DFT results

We ran DFT-r2SCAN on Rh₃Au₂In₈ [Cmmm, #65] and found that its electrons per atom (filled shells, In 5p) is 2.0 and its band centre from the Fermi level (filled shells, In 5p) is -3.62 eV.
When Nb₁₂RhSn₃ [Pmmm, #47] is calculated with DFT-r2SCAN, the electrons per atom (filled shells, Sn 5p) is 2.8 and the band centre from the Fermi level (filled shells, Sn 5p) is -3.37 eV.
When Gd₄GaSbS₉ [Aea2, #41] is calculated with DFT-r2SCAN, the electrons per atom (filled shells, Sb 5s) is 1.8, the band centre from the valence band top (filled shells, Sb 5s) is -7.97 eV, the electrons per atom (filled shells, Sb 5p) is 2.4, the electrons per atom (filled shells, S 3p) is 4.7 and the band centre from the valence band top (filled shells, S 3p) is -1.96 eV.
We ran r²SCAN+U on RbLuFeO₃ [Cmcm, #63] and found that its electrons per atom (filled shells, Fe 3d) is 6.2, its band centre from the valence band top (filled shells, Fe 3d) is -4.18 eV, its electrons per atom (filled shells, O 2p) is 5.1 and its band centre from the valence band top (filled shells, O 2p) is -3.61 eV.